Simulation summary

Formula; System; Theory; Remark; Calculated supercell bandgap at the Γ point prior to insertion of the molecule [eV]; Calculated Eg(Γ) of the cell in the reactant complex [eV]; Calculated Γ-point band gap of the product supercell [eV]
Al₂SiO₅ in non-crystalline form; reaction Si-O + H2O → Si-OH + H-O of one molecule with one Si-O bond, a single typical 1.61 Å bond between the attacked Si (bound to 4 O) and the leaving O (bound to 2 Si, bond angle 144°); PBE0-D3(BJ) on r2SCAN+rVV10 geometries; a learned potential made the glass; 6.62; 6.49; 6.60